DFT results

[PBE+D3] Ga3Al2N2Sb3 (Imm2): formation energy = -0.13 eV/atom
[DFT-LDA] TaNbP2 (No. 44): formation energy = -1.08 eV/atom
[PBE+D3(BJ)] WTa3S7Se (No. 156): formation energy = -1.05 eV/atom
[DFT (PBE)] Pb2ZrTiO6 (I4/m) (remark: doubtful: it includes the strain energy of another functional's geometry): formation energy = -2.40 eV/atom